DFT results

Q: What does r²SCAN+rVV10 + harmonic transition-state theory on rescaled r²SCAN geometries and vibrations give for C migration by the interstitial mechanism in MoP (P-6m2) (in the fastest direction, within the (001) plane, under 1 bar each of CH4 and H2, as if the solution stayed dilute and no compound formed) (remark: not checked against measurements)?
A: The log10 of the permeability in atoms/(m s) (100 °C) is -52.0, the log10 of the permeability in atoms/(m s) (400 °C) is -16.6 and the log10 of the permeability in atoms/(m s) (800 °C) is 0.1.